Computed values

PBEsol gives the (0001) surface of Mg2PtSn (P63/mmc) (8.4 Å film) a work function of 2.64 eV.